P/Ni(111) (ferromagnetic) (2.1 P atoms/nm², most stable site) was studied in rev-vdW-DF2, where its lowest of the three P normal-mode frequencies in a rigid host equals 211 1/cm, its middle of the three vibrational frequencies of P (host atoms fixed) equals 213 1/cm and its P vib. freq. (fixed host, max. of 3 modes) equals 370 1/cm.